{"formula": "LiAg3 intermetallic", "sg": "P63/mmc, no. 194", "case": "+2% equibiaxial strain in (0001)", "xc": "PET-OMat-S (machine-learned potential)", "ΔE vs. the undeformed cell [meV atom⁻¹]": 4.382, "half-trace of the in-plane stress tensor (compression negative) [GPa]": 1.999}
{"formula": "V6Mn16Rh7 intermetallic", "sg": "Fm-3m, no. 225", "xc": "DFT (PBE)", "lattice parameter a [Å]": 11.99}
{"formula": "cesium magnesium bromide (CsMgBr3)", "sg": "P63/mmc, no. 194", "case": "lattice fixed to that of CsCdBr3", "xc": "DFT (PBEsol)", "mean nearest-neighbor separation [Å]": 2.910, "average distance from the Mg site to its 6 nearest neighbors [Å]": 2.684}
{"formula": "iron oxide (FeO4)", "sg": "C2/c, no. 15", "case": "lattice fixed to that of RuO4", "xc": "r2SCAN+rVV10", "electron effective mass [m_0]": 2.02}
{"formula": "hafnium niobium carbide (HfNbC2)", "sg": "P4/mmm, no. 123", "xc": "r2SCAN meta-GGA", "bulk modulus K [GPa]": 278}
{"formula": "AlNbO4", "sg": "Cmmm", "xc": "DFT (PBE)", "shear sound speed (polycrystalline) [km s⁻¹]": 4.787, "Debye temperature from elastic constants [K]": 721.5}
{"formula": "GeSi2O6", "sg": "C2", "case": "+4.5% shear strain between [010] and [100]", "xc": "rigid-ion Morse (force field)", "ΔE vs. the undeformed cell [meV atom⁻¹]": 3.079, "τ [GPa]": 1.595}
{"formula": "hafnium tin iodide (HfSnI8)", "sg": "P2, no. 3", "xc": "PBE+D3(BJ)", "E_form [eV per atom]": -0.95}
{"formula": "TiSiO4", "sg": "Cmmm, no. 65", "case": "+1.5% equibiaxial strain in (010)", "xc": "PBE0", "theoretical VBM–CBM gap [eV]": 3.42}
{"formula": "GeSiO4", "sg": "Pmn21", "xc": "GLLB-SC", "directionally averaged hole effective mass (harmonic mean) [m_0]": 1.300}
{"formula": "Zn3SO2", "sg": "Cmc21, no. 36", "xc": "PBEsol+D3(BJ)", "remark": "doubtful: it includes the strain energy of another functional's geometry", "E_form [eV per atom]": -1.22}
{"formula": "CuAlTe2", "sg": "I-42d", "case": "+2.4% uniaxial strain along [110], other dimensions held", "xc": "DFT (PBEsol)", "remark": "without LO-TO splitting", "ω_max(Γ) [cm^-1]": 314}
{"formula": "hafnium zirconium oxide (Hf3ZrO8)", "sg": "Amm2, no. 38", "case": "-1% uniaxial deformation along [001]", "xc": "DFT (PBE)", "ΔE vs. the undeformed cell [meV atom⁻¹]": 1.085, "tension-positive uniaxial stress [GPa]": -2.750}
{"formula": "CaF2-type CoSi2", "case": "ε_biax = +1.6% in the (001) plane, all other strains zero", "xc": "PET-MAD-S 1.6 (machine-learned potential)", "minimum optical phonon frequency ω_min at the Γ point (imaginary modes negative) [cm^-1]": 276.6}
{"formula": "Fe2CoPd intermetallic", "sg": "P4/mmm, no. 123", "xc": "PET-OMat-S (machine-learned potential)", "elastic tensor component C44 [GPa]": 106.7, "Voigt-Reuss-Hill Poisson ratio ν_VRH": 0.331, "longitudinal wave velocity of the polycrystalline aggregate [km s⁻¹]": 4.939, "shear sound speed (polycrystalline) [km s⁻¹]": 2.482, "Debye temperature from elastic constants [K]": 355.3}
{"formula": "cubic PbZrO3", "sg": "Pm-3m", "xc": "TPSS", "electron effective mass [m_0]": 0.27}
{"formula": "titanium niobium vanadium nitride (Ti2Nb2VN5)", "sg": "R3m, no. 160", "xc": "DFT-LDA", "E_form [eV per atom]": -1.73}
{"formula": "K3NiV2O8", "sg": "P-3m1", "xc": "PBE+U", "magnetic moment per atom [μB/atom]": 0.21}
{"formula": "Zn2SeTe", "sg": "P3m1, no. 156", "case": "under 4 GPa pressure", "xc": "MACE-MPA-0 (machine-learned potential)", "remark": "without LO-TO splitting", "ω_max(Γ) [cm^-1]": 220}
{"formula": "WSSe", "case": "two-dimensional (2D) nanosheet", "xc": "DFT (PBEsol)", "remark": "doubtful", "electron effective mass [m_0]": 0.38}
{"formula": "cubic perovskite YAlO3", "case": "under 2.5 GPa pressure", "xc": "DFT (PBE)", "theoretical lowest direct bandgap [eV]": 3.546}
{"formula": "Ni3Pt intermetallic", "sg": "Pm-3m, no. 221", "case": "lattice fixed to that of Ni3Fe", "xc": "DFT (PBEsol)", "remark": "doubtful", "mean Fermi speed [10⁵ m/s]": 2.652}
{"formula": "indium gallium aluminum antimonide (In3GaAl2Sb6)", "sg": "P-4m2, no. 115", "case": "+1% equibiaxial strain in (001)", "xc": "DFT (PBEsol)", "ΔE vs. the undeformed cell [meV atom⁻¹]": 1.301, "half-trace of the in-plane stress tensor (compression negative) [GPa]": 0.662}
{"formula": "Al3AsSb2", "sg": "I-4m2", "xc": "optB88-vdW", "electron effective mass [m_0]": 0.12}
{"formula": "Ge4SSe3", "sg": "Pmc21, no. 26", "case": "-2% uniaxial deformation along [100]", "xc": "rev-vdW-DF2", "directionally averaged hole effective mass (harmonic mean) [m_0]": 0.391, "ΔE vs. the undeformed cell [meV atom⁻¹]": 1.470, "tension-positive uniaxial stress [GPa]": -1.074}
{"formula": "AlBN2", "sg": "P-4m2, no. 115", "case": "ε_biax = +2% in the (110) plane, all other strains zero", "xc": "DFT (PBEsol)", "mean nearest-neighbor separation [Å]": 1.715, "d_min(B–first shell) [Å]": 1.665, "maximum distance from B to its first-shell neighbors [Å]": 1.665}
{"formula": "AuAg2CuIn12 intermetallic", "sg": "Pmm2, no. 25", "case": "+0.8% equibiaxial strain in (100)", "xc": "r2SCAN meta-GGA", "lattice parameter a [Å]": 4.646, "b lattice parameter [Å]": 6.021, "unit cell dimension c [Å]": 14.11, "volumetric mass density [g/cm3]": 7.798, "mean nearest-neighbor separation [Å]": 2.789, "d_min(Au–first shell) [Å]": 2.792}
{"formula": "lithium gold copper antimonide (Li4AuCuSb2)", "sg": "R3m, no. 160", "xc": "PET-OMat-S (machine-learned potential)", "remark": "without LO-TO splitting", "ω_max(Γ) [cm^-1]": 357}
{"formula": "Al4As3Sb", "sg": "Cm", "case": "+1.5% biaxial strain in the (010) plane", "xc": "HSE06@PBE", "theoretical VBM–CBM gap [eV]": 1.50}
{"formula": "lithium tantalum niobium oxide (Li2TaNbO6)", "sg": "R-3, no. 148", "case": "under 3 GPa pressure", "xc": "DFT (PBE)", "electron effective mass [m_0]": 0.64}
{"formula": "AlBO3", "sg": "R-3c, no. 167", "case": "lattice fixed to that of CrBO3", "xc": "DFT (PBEsol)", "minimum optical phonon frequency ω_min at the Γ point (imaginary modes negative) [cm^-1]": 279.7}
{"formula": "Sc2MgCdGa2O8", "sg": "Pm, no. 6", "xc": "DFT (PBE)", "theoretical lowest direct bandgap [eV]": 2.560}